DFT (PBE) run on HfMoN2 (P-6m2), (11-20) slab, 8.8-Å-thick slab finished: D(E) averaged from about 0.2 eV below to about 0.2 eV above E_F = 0.439 states/eV per atom
DFT-LDA run on TaSTe (R3m), freestanding sheet, 1 ML finished: D(E) averaged from about 0.2 eV below to about 0.2 eV above E_F = 1.012 states/eV per atom